formula & symmetry & method & result \\
\hline
Mn2AsTe & P-6m2 & DFT-r2SCAN & mass density 6.22 g cm⁻³; energy relative to competing phases 124 meV per atom; cohesive energy 3.30 eV/atom; total DOS at the Fermi energy 0.41 per eV per atom \\
trigonal Sc₃N (101̄4) & P3̄m1 & DFT-r2SCAN & work function φ 3.1 eV \\
monoclinic MgBe₇S₈ & C2 & DFT-r2SCAN & mass density 2.33 g cm⁻³; energy relative to competing phases 39 meV per atom; cohesive energy 4.49 eV/atom \\
cubic TaGa₂Ge₂ & Pn3̄m & DFT-r2SCAN & net magnetization 0.0 Bohr magnetons per atom \\